HSE predicts that Ga$_{5}$AgMg$_{4}$(101) surface (P4/mmm) (6.0 Å slab) (remark: doubtful: the cells may differ in a second way, such as a distortion that only some of them made, so their differences needn't come from the stated change) has a work function of 4.05 eV.
WC predicts that a (001) film of TiPdP (about 11 Å thick (on the ordered crystal's own axes), with V for the outermost Ti) has a work function of 4.18 eV.
TM gives a neutral Li vacancy in a sheet of LiH2N (48-atom cell) a work function of 4.62 eV.
GGA-PBEsol predicts that In$_{2}$Sc$_{6}$O(111) surface (Fm-3m) (10.3 Å slab) has a work function of 3.90 eV.
HSE predicts that Al$_{3}$AuIr$_{2}$Zr$_{3}$(10-10) surface (P-62m) (18.9 Å slab) has a work function of 3.95 eV.
HSE predicts that the (010) surface of Mn2B (Fddd) (3.5 Å film) has a work function of 3.46 eV.
DFT-LDA gives FeRuSi(100) surface (Cmcm) (5.7 Å slab) a work function of 5.15 eV.
r²SCAN predicts that NbTa$_{3}$N$_{4}$(100) surface (Imm2) (5.9 Å slab) has a work function of 4.44 eV.
SG4 predicts that Mg$_{2}$Sr$_{3}$Ba$_{3}$(100) surface (Immm) (8.9 Å slab) has a work function of 2.47 eV.
r2SCAN+rVV10 predicts that CuSe$_{2}$(0001) surface (P6$_{3}$/mmc) (9.7 Å slab) has a work function of 6.28 eV.
HSE predicts that the (11-20) surface of WB2 (R-3m) (6.0 Å film) has a work function of 4.85 eV.
r2SCAN-L gives Co$_{2}$ZrY(110) surface (P4/mmm) (9.0 Å slab) a work function of 3.55 eV.
GGA-PBEsol gives Al$_{2}$TaTi$_{3}$C$_{2}$(11-20) surface (P3m1) (4.6 Å slab) a work function of 3.82 eV.
HSE gives Al$_{4}$Ni$_{2}$PtRu(110) surface (P4mm) (4.2 Å slab) (remark: doubtful) a work function of 4.88 eV.
HSE predicts that the (101) surface of Mg5Y (P4/mmm) (10.0 Å film) has a work function of 3.63 eV.
r2SCAN+SOC predicts that AuPt$_{2}$Hf(110) surface (P4/mmm) (9.7 Å slab) has a work function of 4.84 eV.